First-principles data

Calculations on D023 MnPd₃ in #139 with r2SCAN meta-GGA yield a density of 10.44 g cm⁻³, a signed distance to the hull of all other phases (positive above) of -4 meV per atom, a cohesion energy of 4.24 eV atom⁻¹ and a density of states at the Fermi energy of 0.77 per eV per atom.
Calculations on trirutile FeTa₂O₆ with Boltzmann equation in r²SCAN yield a fractional contribution of intermode tunnelling to κph at T = 300 K from the phonon Boltzmann equation in r2SCAN of 10.82 % and a mode-averaged phonon linewidth normalized by frequency at 300 K with the r2SCAN meta-GGA of 3.2 %.
Calculations on YMg₂Pd₅ in #139 with r2SCAN meta-GGA yield a width of the spectral range with hyperbolic behavior of 0.00 eV, a C* of 4.6, a CIELAB lightness of 76, an a* of 2, a CIELAB yellow-blue coordinate b* of -4 and a lowest plasma energy ħω_p over all polarisations of 4.24 eV.
Calculations on Y₄ThN₅ in #12 with r2SCAN meta-GGA yield an average volume per atom of 15.2 Å^3/atom.
With DFT (PBEsol), we obtain for the (001) surface of perovskite CaNbO₃ an electron work function of 2.71 eV.
Calculations on Fe4Ti2O9 in P1 with r²SCAN+U yield a computed band gap of 1.41 eV.
With r²SCAN+D4, we obtain for AuAsS in #29 a formation energy from the elements of -0.12 eV atom⁻¹.
Calculations on Ba₃GeO₄ in #62 with r2SCAN meta-GGA yield a magnetic moment of 0.00 μB/atom.
Calculations on the (010) surface of La₂Rh in #62 with r2SCAN meta-GGA yield an electron work function of 2.79 eV.
With r2SCAN meta-GGA, we obtain for Ag₂AsSe₃ in #2 an average volume per atom of 24.6 Å^3/atom.
Calculations on Mg₃Zn₂Ga₃ in #63 with r2SCAN meta-GGA yield a computed band gap of 0.00 eV.
With r²SCAN+rVV10, we obtain for Hg₄SeS₃ in #31 a G-modulus of 13 GPa and a Young modulus of 35 GPa.
Calculations on MgZnS2 in Pna21 (temperature: 900, bands: hse06, carriers: holes, doping: 19) with AMSET without the carriers' screening of phonons (r²SCAN's bands fitted to HSE06's, with spin-orbit coupling) yield a p-type carrier mobility at 900 K computed with AMSET of 2 cm2/V·s, a μh (AMSET, 900 K, second-best axis) of 2 cm2/V·s, a polar optical phonon (POP) fraction of intrinsic hole scattering at 900 K of 93 %, a polar optical phonon scattering rate of holes in the pure crystal at 900 K of 472.6 per ps, a hole drift mobility μ computed using AMSET at a carrier density of 10¹⁹ cm⁻³ and 900 K of 2 cm2/V·s and a hole conductivity σp from AMSET (10¹⁹ holes/cm³, 900 K) of 3 S/cm.
With r2SCAN meta-GGA, we obtain for ilmenite-type ZnTiO3 in R-3 a formation energy from the elements of -2.65 eV atom⁻¹. Measurements on it find a formation enthalpy of -309.1 kcal/mol (298 K).
Calculations on BaY₂S₄ in #62 with r2SCAN meta-GGA yield a magnetic moment of 0.00 μB/atom.
With r²SCAN with the gap of HSE06, with independent particles, we obtain for Ba2InNbO6 in Fm-3m a maximum principal long-wavelength index of refraction of 2.07 and an oscillator energy in the single-oscillator model of refractive index dispersion of 9.1 eV.